HBr adsorbed on bare AlN(10-10), coverage 1.08 per nm², intact
functional: r2SCAN+rVV10
remark: at best metastable, as a reacted form is lower in r2SCAN+rVV10
surface deformation energy: 0.05 eV
adsorbate strain energy (distortion/interaction analysis): 0.01 eV
E_int between the deformed adsorbate and surface: -0.82 eV
non-local van der Waals contribution to the adsorption energy: -0.17 eV
ΔZPE of adsorption: 0.05 eV
top harmonic vibrational wavenumber of the adsorbate: 2459 cm-1

molybdenite (MoS₂) in P6₃/mmc, No. 194, (C_{S}–Vac_{S}) defect complex, 2H polytype, at the measured lattice, charge -2, C3v symmetry, local vibrational mode: the highest of 2, 2-fold degenerate
functional: RPBE
harm. freq.: 696 cm-1

F in place of O at the 180° domain wall on (100) in polar orthorhombic (Pca21) Hf0.5Zr0.5O2, with the tetragonal pattern reversed and the polar layers in register, cations ordered in planes that alternate along c, charge +1, defect at (0.25, 0.75, 0.25) of the non-polar parent's cell, 3-fold O site, one defect per 51 Å² of wall, wall moving with oxygen crossing the cation plane
functional: HSE06 on r2SCAN+rVV10 geometries
remark: not checked against measurements; uncorrected for its images' field, which can attract the wall
barrier to the wall stepping through the defect in the more favorable direction: 0.002 eV
ΔE‡ of the domain-wall step through the defect, harder direction: 0.299 eV
overall activation energy for the domain wall to cross the defect, easier direction: 0.432 eV
ΔE_barrier for the DW to pass the defect, overall, harder direction: 0.446 eV

gas-phase reaction TiCp(OMe)3 + H2O → TiCp(OH)(OMe)2 + MeOH
functional: transition-state theory on CCSD(T)//PBE0-D3(BJ)
remark: not checked against measurements; the barrier from the reactants' complex may be much higher
log10(k_obs/s⁻¹) under pseudo-first-order conditions, 100 Pa co-reactant, 200 °C: -1.8
log10(k_obs/s⁻¹) under pseudo-first-order conditions, 100 Pa co-reactant, 300 °C: -1.2
log10(k_obs/s⁻¹) under pseudo-first-order conditions, 100 Pa co-reactant, 400 °C: -0.7

near-interface Si_C defect in SiO₂/4H-SiC(11-20), 2.0 Å into the 4H-SiC from interface 2, at a site bonded to 4 Si
functional: HSE06
remark: one site in one model
M_tot (spin) for charge state +1: 1 μ_B
d_min of the Si atom (bond to O, q = +1): 1.947 angstrom
IAO charge of the Si atom, charge state +1: 0.33 e
max. Hirshfeld spin per atom (Si, q = +1): 0.20 μ_B

the aqueous equilibrium [In(C2H3O2)(H2O)5]²⁺ + C2H3O2⁻ ⇌ [In(C2H3O2)2(H2O)4]⁺ + H2O, ligand, in any protonation state: acetate
functional: PBE0-D3(BJ)/SMD//B3LYP-D4 with no outer waters
remark: the same calculation in ωB97M-V/SMD missed its lab check; the method's mean absolute error on like measurements is 8.8 log units
log10 of the stability constant at 25 °C: 10.5

Σ41 (443)[1-10] symmetric tilt grain boundary in CsCl-type RuAl
functional: r2SCAN
closest Al-Al approach: 2.54 angstrom
smallest distance between an aluminum atom and any ruthenium atom: 2.36 angstrom
closest Ru-Ru approach: 2.29 angstrom

non-crystalline In–Ga–Zn oxide with [In]:[Ga]:[Zn] = 4:1:1, H atom (neighbours In at 1.82 Å (which has 4 O), In at 2.10 Å (5 O); nearest O at 2.67 and 2.69 Å) at an O vacancy holding two H (charge 0; as two H on metals; the missing O was bonded to 3 In and 1 Zn; nearest metals In at 2.1 Å, In at 2.1 Å, In at 2.1 Å, In at 3.3 Å and In at 3.8 Å)
functional: HSE06 on r2SCAN geometries
remark: such values missed their lab check, which had only other elements; a learned potential made the glass; includes a lasting rearrangement of the glass
²H C_Q: 0.041 MHz
quadrupolar asymmetry parameter ηQ: 0.59

F on O's site in amorphous Ga2O3, at an O site originally bonded to Ga at 1.81 Å, Ga at 1.87 Å, Ga at 1.92 Å, Fermi level at the conduction band minimum, against ½F2 and ½O2
functional: HSE06
remark: a learned potential made the glass; not checked against measurements; one site in one model; includes a lasting rearrangement of the glass
formation energy at charge -1: 0.30 eV

regular network Al-O bond near the interface of a-InGaZn₄O₇ with an a-Al₂O₃ overlayer, 2.9 Å into the amorphous Al2O3 from interface 1, total charge 0, reaction: Al-O + H2O → Al-OH + H-O
functional: HISS
remark: one path at one site in one model; the bonds that change differ from those named; not checked against measurements
ΔE_rxn: 0.31 eV

electron-attachment-induced ligand dissociation of gaseous GaH₃(py) into GaH₃⁻ and py, py: pyridine
functional: B2GP-PLYP-D3(BJ)//ωB97X-D3(BJ)
remark: not checked against measurements
0 K thermochemical limit for the reaction: 0.78 eV

quartz (SiO₂) in P3₂21, No. 154, Nb_{Si}, charge -1, spin 1, about C2 symmetry, nucleus: Si with 4 O at 1.58 to 1.63 Å, 3.2 Å from the atom with the most spin, mean of 2 alike
functional: HSE06
remark: the isotropic part lacks core polarization
isotropic ²⁹Si hyperfine parameter A_iso: -9.00 MHz
²⁹Si dipolar hyperfine coupling T (A∥ = a_iso + 2T): -0.73 MHz